Simulation summary

The (100) surface of Ca4Ru2O9 [P21/c] (ending in half a plane of Ca over O and Ca) was studied in r²SCAN, where its surface energy equals 1.34 J/m2.

Se on Al's site in MgAl2Se4 [R-3m] (in the growth that favours it most) was studied in r²SCAN+rVV10 with HSE06 band edges (remark: further charges may be stable), where its E_f(q = +1, EF = E_VBM) equals 1.26 eV, its E_f(q = 0, EF = E_VBM) equals 1.26 eV, its E_f(q = -1, EF = E_VBM) equals 2.01 eV, its E_f(q = -2, EF = E_VBM) equals 3.76 eV and its E_f(q = -3, EF = E_VBM) equals 5.44 eV.

Se vacancy in RuAsSe [P21] (site 2a at 0.35 0.88 0.88) was studied in r²SCAN with HSE06 band edges (remark: further charges may be stable), where its E(0/−1) - E_VBM equals 1.25 eV, its E_CBM - E(0/−1) equals 0.44 eV, its E(−1/−2) - E_VBM equals 1.29 eV and its E_CBM - E(−1/−2) equals 0.40 eV.

The (001) face of VCoB3 (vanadium cobalt boride) [#63] (terminated by VCoB3 over VCoB3) was studied in r²SCAN, where its workfunction equals 5.31 eV.